When the (112) CaAl₃ surface [Cmcm, no. 63] is calculated with DFT-r2SCAN, the workfunction is 3.76 eV.

When Cu₃Ti₃O₈ [R-3m, no. 166] is calculated with DFT-r2SCAN, the average volume per atom is 12.2 Å³ per atom.

When the (11-1) LaBiO₄ surface [P2/c, no. 13] is calculated with DFT-r2SCAN (remark: about 0.3 eV less on a face of like energy), the ionization potential (semilocal DFT) is 7.06 eV and the electron affinity Eea calculated with a semilocal XC functional is 5.64 eV.

We ran r2SCAN+rVV10 on the (100) surface of Cs8Li4Ga3AlAs8 [C2] and found that its ionization potential (semilocal DFT) is 1.45 eV and its electron affinity Eea calculated with a semilocal XC functional is 0.03 eV.

When the (110) Cs₃BiS₃ surface [P2₁3, no. 198] is calculated with DFT-r2SCAN, the specific surface energy is 0.19 J m⁻².

When TiRe₂O₆ [Pbcn, no. 60] is calculated with r2SCAN+U, the net magnetization is 0.00 μB per atom.

When NaNbN₂ [P3₁21, no. 152] is calculated with DFT-r2SCAN, the theoretical density is 3.81 g/cm^3 and the cohesive energy (E_coh) is 5.18 eV per atom.

When SrGa₂(SeO₃)₄ [P-1, no. 2] is calculated with DFT-r2SCAN, the STH level depth is 1.99 eV and the self-trapping energy for holes is 0.81 eV.

We ran r2SCAN+D4 on the (023) gallium telluride surface [Cmc2₁, no. 36] (remark: perhaps lowered by a distortion) and found that its specific surface energy is 0.32 J m⁻².

When the Sb_{Te} defect in double perovskite Pb₂MgTeO₆ [R-3, no. 148] is calculated with the study of a defect (r2SCAN+rVV10, against HSE06's band edges), the defect formation energy at mid-gap under the most favorable growth conditions is -0.25 eV.

We ran r2SCAN+rVV10 on Li₃Lu₃Pd₄Te₁₄ [P3m1, no. 156] and found that its theoretical density is 7.36 g/cm^3, its formation energy with respect to competing phases is 59 meV/atom, its cohesive energy (E_coh) is 3.82 eV per atom and its total density of states (TDOS) at EF is 0.31 per eV per atom.

We ran DFT-r2SCAN on the (100) Zr₄TiAgIn₂ surface [I4/mcm, no. 140] and found that its specific surface energy is 1.64 J m⁻².

We ran DFT-r2SCAN on CaB₂C₂ [I4/mcm, no. 140] and found that its theoretical density is 2.70 g/cm^3, its formation energy with respect to competing phases is -68 meV/atom and its cohesive energy (E_coh) is 6.36 eV per atom.

When BaIr₃O₆ [Cmcm, no. 63] is calculated with DFT-r2SCAN, the theoretical density is 8.81 g/cm^3, the formation energy with respect to competing phases is 110 meV/atom, the cohesive energy (E_coh) is 5.28 eV per atom and the total density of states (TDOS) at EF is 0.35 per eV per atom.

We ran HSE06 with spin-orbit coupling on Al₂SbAs [P-4m2, no. 115] and found that its Eg,dir − Eg (HSE06+SOC) is 0.00 eV and its spin–orbit lowering of the HSE06 gap Eg is 0.20 eV.

When Al₂(CN₂)₃ [R-3c, no. 167] is calculated with DFT-HSE06, the computed minimum direct energy gap is 4.25 eV, the theoretical density is 2.46 g/cm^3 and the formation energy with respect to competing phases is 134 meV/atom.

When Co₄(HPO₂Cl)(H₂PO₂)₃Cl₄·4H₂O [P1, no. 1] (scheme: MBD-FI, parts: layers) is calculated with HSE06+MBD-FI (on r2SCAN+U+rVV10's structures), the HSE06 exfoliation energy per unit area with many-body dispersion (MBD-FI) is 6.9 meV/Å².

We ran DFT-r2SCAN on calcium nitride [C2/m, no. 12] and found that its theoretical density is 2.83 g/cm^3, its formation energy with respect to competing phases is 54 meV/atom and its cohesive energy (E_coh) is 4.06 eV per atom. Experimentally, Ca3N2 (γ) has a density of 2.63 g/cm³ (X-ray).

We ran DFT-r2SCAN on Li₂CuVS₄ [I-42m, no. 121] and found that its average volume per atom is 19.3 Å³ per atom.

When Tl₂NpO₄ [I4/mmm, no. 139] is calculated with DFT-r2SCAN, the heat of formation is -2.13 eV per atom.

We ran DFT-r2SCAN on BaSiH₄ [Pnma, no. 62] and found that its theoretical density is 3.23 g/cm^3, its formation energy with respect to competing phases is 69 meV/atom and its cohesive energy (E_coh) is 2.98 eV per atom.

We ran DFT-r2SCAN on RbHfAsSe [P21/m] and found that its modulus of elasticity in shear is 30 GPa and its elastic modulus (E) is 75 GPa.

When a dilute O impurity in Y₄HfN₅ [C2/m, no. 12] is calculated with DFT-r2SCAN, the solution energy of O on the N site is -6.47 eV, the enthalpy of solution of O substituting for N at the solubility limit is 0.12 eV and the change in supercell volume on replacing one nitrogen atom with oxygen is -1.7 Å³.

We ran DFT-r2SCAN on the (100) surface of Ti2GaAl [P4/mmm] and found that its specific surface energy is 1.70 J m⁻².